DFT results

crystal  symmetry  method  result
Ba$_6$Ca$_5$Sr  Cmmm  r2SCAN meta-GGA  nearest neighbours (Ba–Ca) 4.12 Å; nearest neighbours (Ba–Sr) 4.19 Å
AuBa$_2$IrN  P4/mmm  r2SCAN+rVV10  nearest neighbours (Ir–N) 1.88 Å; nearest neighbours (Ba–N) 2.86 Å; nearest neighbours (Ba–Au) 3.42 Å
Ir$_4$LiZr$_3$  I4/mmm  r2SCAN meta-GGA  nearest neighbours (Zr–Ir) 2.76 Å; nearest neighbours (Li–Ir) 2.78 Å
Na$_2$NiO$_2$Rb  I4/mmm  r2SCAN meta-GGA  nearest neighbours (Ni–O) 1.76 Å; nearest neighbours (Na–O) 2.39 Å; nearest neighbours (Rb–O) 2.97 Å
Ca$_3$Fe$_3$N$_5$  P$\bar{1}$  r2SCAN meta-GGA  nearest neighbours (Fe–N) 1.86 Å; nearest neighbours (Ca–N) 2.33 Å
Cu$_2$InSn$_2$  C2/c  r2SCAN meta-GGA  nearest neighbours (Cu–Cu) 2.49 Å; nearest neighbours (Cu–Sn) 2.58 Å; nearest neighbours (Cu–In) 2.63 Å
Au$_3$Rb$_2$Tl  Pmma  r2SCAN meta-GGA  nearest neighbours (Au–Tl) 2.77 Å; nearest neighbours (Au–Au) 2.82 Å; nearest neighbours (Rb–Au) 3.50 Å
HO$_7$RbSe$_2$Zn$_2$  P$\bar{1}$  r2SCAN meta-GGA  nearest neighbours (H–O) 0.97 Å; nearest neighbours (Se–O) 1.70 Å; nearest neighbours (Zn–O) 1.94 Å; nearest neighbours (Rb–O) 2.93 Å
Ge$_2$Mg$_2$Ru  C2/m  r2SCAN meta-GGA  nearest neighbours (Ru–Ge) 2.39 Å; nearest neighbours (Mg–Ge) 2.79 Å
CuInPtY  F$\bar{4}$3m  r2SCAN meta-GGA  nearest neighbours (Pt–In) 2.90 Å; nearest neighbours (Y–Cu) 2.90 Å; nearest neighbours (Y–Pt) 2.90 Å
Ag$_2$Mg$_2$Sc  Cmmm  r2SCAN meta-GGA  nearest neighbours (Mg–Ag) 2.86 Å; nearest neighbours (Sc–Ag) 2.92 Å
Cs2MgCrS4  Fddd  r2SCAN+rVV10  nearest neighbours (Cr–S) 2.19 Å; nearest neighbours (Mg–S) 2.41 Å; nearest neighbours (Cs–S) 3.55 Å
Co$_2$PtY$_6$  Immm  r2SCAN meta-GGA  nearest neighbours (Co–Co) 2.12 Å; nearest neighbours (Y–Co) 2.73 Å; nearest neighbours (Y–Pt) 2.96 Å
CeCuKTe$_3$  Cmcm  r2SCAN+rVV10  nearest neighbours (Cu–Te) 2.61 Å; nearest neighbours (Ce–Te) 3.05 Å; nearest neighbours (K–Te) 3.49 Å
Mg7Pd2Zn2  C2/m  r2SCAN meta-GGA  nearest neighbours (Mg–Pd) 2.66 Å; nearest neighbours (Pd–Zn) 2.73 Å
thulium nickelate perovskite  P2$_1$/c  r2SCAN+U  nearest neighbours (Ni–O) 1.88 Å; nearest neighbours (Tm–O) 2.19 Å
Mg2ScNbO6  R3  r2SCAN meta-GGA  nearest neighbours (Nb–O) 1.92 Å; nearest neighbours (Mg–O) 2.02 Å; nearest neighbours (Sc–O) 2.02 Å
CoInPtZr  F$\bar{4}$3m  r2SCAN meta-GGA  nearest neighbours (Co–In) 2.81 Å; nearest neighbours (Zr–Co) 2.81 Å; nearest neighbours (Zr–Pt) 2.81 Å
Cu3O2F2  P21/c  r2SCAN meta-GGA  nearest neighbours (Cu–O) 1.89 Å; nearest neighbours (Cu–F) 1.96 Å
SrHfTiIr2  I-4m2  r2SCAN meta-GGA  nearest neighbours (Hf–Ir) 2.63 Å; nearest neighbours (Ti–Ir) 2.63 Å; nearest neighbours (Sr–Ir) 3.38 Å
Sr2PdGa2  C2/m  r2SCAN meta-GGA  nearest neighbours (Pd–Ga) 2.54 Å; nearest neighbours (Sr–Ga) 3.23 Å; nearest neighbours (Sr–Pd) 3.30 Å
Li$_3$Mg$_2$PaSe$_6$  C2/m  r2SCAN meta-GGA  nearest neighbours (Mg–Se) 2.75 Å; nearest neighbours (Pa–Se) 2.77 Å; nearest neighbours (Li–Se) 2.78 Å
Na$_3$O$_6$RuZn$_2$  C2/m  r2SCAN meta-GGA  nearest neighbours (Ru–O) 1.97 Å; nearest neighbours (Zn–O) 2.13 Å; nearest neighbours (Na–O) 2.31 Å
Cl$_6$PuRbV  P$\bar{3}$1c  r2SCAN+U+rVV10  nearest neighbours (V–Cl) 2.50 Å; nearest neighbours (Pu–Cl) 2.72 Å; nearest neighbours (Rb–Cl) 3.23 Å